[MS1] ordered MgTe0.5Se0.5 (P4/mmm): onset of strong absorption (10 per μm) = 3.338 eV, reflectance at 589 nm = 23.43 %, refractive index at 589 nm = 2.876, extinction coefficient at 589 nm = 0.012, refractive index at 193 nm = 2.246, extinction coefficient at 193 nm = 2.419
[r2SCAN meta-GGA] ordered Hg0.2Zn0.8S0.2Te0.3Se0.5 (C2): onset of strong absorption (10 per μm) = 2.150 eV, reflectance at 589 nm = 27.07 %, refractive index at 589 nm = 3.110, extinction coefficient at 589 nm = 0.410, refractive index at 193 nm = 2.012, extinction coefficient at 193 nm = 2.046
[HSE06 hybrid DFT] AlCuBr4 (C2): onset of strong absorption (10 per μm) = 5.295 eV, reflectance at 589 nm = 9.910 %, refractive index at 589 nm = 1.919, extinction coefficient at 589 nm = 0.000, refractive index at 193 nm = 2.245, extinction coefficient at 193 nm = 0.422
[r2SCAN meta-GGA] C (Fd-3m): onset of strong absorption (10 per μm) = 5.907 eV, reflectance at 589 nm = 16.82 %, refractive index at 589 nm = 2.391, extinction coefficient at 589 nm = 0.000, refractive index at 193 nm = 2.885, extinction coefficient at 193 nm = 0.283; vs observed: refractive index = 2.419 (diamond, at 589 nm, yellow light)